- tetragonal Hf$_2$Ni$_2$Rh$_4$C [No. 139]: r2SCAN R at λ = 450 nm 53 %, R at λ = 550 nm 55 %, R at λ = 633 nm 56 %, R at λ = 650 nm 56 %